DFT results

| compound | case | method | remark | result |
|---|---|---|---|---|
| CCHC adsorbed on Rh(111) precovered with 4.0 CH3C per nm² | 1.01 nm² cell | rev-vdW-DF2 | this method missed its lab check on clean surfaces | formation energy (reference species: CH4(g), H2(g)) 3.94 eV; ΔE_ads relative to the clean surface (positive = weaker adsorption) 0.08 eV |
| CC(O)O(ads) on Mo(110) | - | rev-vdW-DF2 | this method missed its lab check | formation energy relative to CH4(g), H2O(g) and H2(g) 1.79 eV |
| O_i in amorphous InGaZnO4 | mean over 3 sites with 1 Ga + 2 Zn around the defect's anion, Fermi level at the conduction band minimum, against ½O2 | HSE06 | a learned potential made the glass; not checked against measurements, and a related check on crystals missed | charged-state formation energy (q = -2) -1.30 eV |
| CHCHCHCH(ads) on Ru(0001) | - | optB88-vdW//rev-vdW-DF2 | the same calculation in rev-vdW-DF2 missed its lab check | formation energy (reference species: CH4(g), H2(g)) 2.99 eV |
| interstitial F in non-crystalline In-Ga oxide of metal ratio In:Ga = 3:1 | at a site where it rests at charge -1 as a fluoride ion, with F bonded to Ga at 2.02 Å, In at 2.39 Å, In at 2.44 Å, Fermi level at the conduction band minimum, against ½F2 | HISS | a learned potential made the glass; not checked against measurements; one site in one model | charged-state formation energy (q = -1) -3.09 eV |
| NH adsorbed on Ir(111) precovered with 7.8 NH per nm² | 1.03 nm² cell | rev-vdW-DF2 | this method missed its lab check on clean surfaces | formation energy (reference species: NH3(g), H2(g)) 1.07 eV; ΔE_ads relative to the clean surface (positive = weaker adsorption) 1.28 eV |
| O interstitial in amorphous In-Ga-Zn-O (In:Ga:Zn = 5:1:6) | at a site where it rests at charge 0 as a peroxide ion, with O bonded to Zn at 2.00 Å, In at 2.18 Å, and O bonded to Zn at 2.05 Å, In at 2.20 Å, In at 2.34 Å, Fermi level at the conduction band minimum, against ½O2 | DD-PBE0 | a learned potential made the glass; not checked against measurements, and a related check on crystals missed; one site in one model; includes a lasting rearrangement of the glass | charged-state formation energy (q = -2) -1.38 eV |
| Ti(CH2)Cl3/C54-TiSi2(111) (Si-terminated) | - | rev-vdW-DF2 | this method missed its lab check | energy of formation from Ti(s), CH4(g), HCl(g) and H2(g) -3.65 eV |
| adsorbed SiHCH3 on Si-terminated CoSi2(111) | - | RPBE//rev-vdW-DF2 | the same calculation in rev-vdW-DF2 missed its lab check | formation energy relative to CH4(g), SiH4(g) and H2(g) -0.11 eV |
| O vacancy near the interface of SiO2 on the (0001) and (000-1) faces of 4H-SiC | 4.0 Å into the amorphous SiO2 from interface 1, the Si face, (0001), of 4H-SiC against SiO2, at a site bonded to 2 Si, Fermi level at the VBM of 4H-SiC, against O2 molecules | HISS | one site in one model; a nearby site is lower; a lower state of another sort isn't counted; not checked against measurements | ΔH_f (q = +2) 6.21 eV |
| one extra H2O molecule (intact or dissociated into two OH groups) in amorphous In-Ga-Zn-O (In:Ga:Zn = 4:1:1) | at a site beside a void where it rests at charge 0 as two hydroxyls, with O bonded to In at 2.06 Å, In at 2.18 Å, and O bonded to Zn at 1.98 Å, In at 2.10 Å, Fermi level at the conduction band minimum, against water vapour | DD-PBE0 | a learned potential made the glass; not checked against measurements, and a related check on crystals missed; without dispersion; one site in one model; includes a lasting rearrangement of the glass | charged-state formation energy (q = 0) -1.96 eV |
| Ta(CH3O)2(NH3) adsorbed on the N termination of epsilon-TaN(10-11) | - | r²SCAN+rVV10//rev-vdW-DF2 | the same calculation in rev-vdW-DF2 missed its lab check | formation energy with Ta(s), CH4(g), H2O(g), NH3(g) and H2(g) as reference species -2.39 eV |
| COOH adsorbed on Al-terminated Al3Ta(110) | - | optB88-vdW//rev-vdW-DF2 | the same calculation in rev-vdW-DF2 missed its lab check | formation energy relative to H2O(g), CH4(g) and H2(g) 1.04 eV |
| O vacancy near the interface of Hf0.5Zr0.5O2 on SiO2 on Si(001) | 2.3 Å into the amorphous SiO2 from interface 3, the second interface of SiO2 with Hf0.5Zr0.5O2, at a site bonded to 2 Si, Fermi level at the VBM of Si, against O2 molecules | HISS | one site in one model; includes a wider rearrangement of the stack; not converged with the cell's size; not checked against measurements | ΔH_f (q = +2) 5.65 eV |
| WO(ads) on W(110) | - | optB88-vdW//rev-vdW-DF2 | the same calculation in rev-vdW-DF2 missed its lab check | ΔE_f (vs. W(s), H2O(g), H2(g)) -0.19 eV |